Computed values

At the r²SCAN+U+rVV10 level, Ni16O15(OH)2 (P-1) shows a mean atomic volume of 8.8 Å³/atom.

According to B3LYP, orthorhombic CeTaN3 (Pnma, No. 62) has a mean atomic volume of 12.8 Å³/atom.